Computed values

We ran optPBE-vdW on the (010) surface of Ag5In4 (P-1) (9.1 Å film) and found that its work function is 4.31 eV.
When La4AlSbS2 (P2/m) is calculated with vdW-DF2, the density of states within about 0.4 eV of the Fermi level is 0.650 states/eV per atom.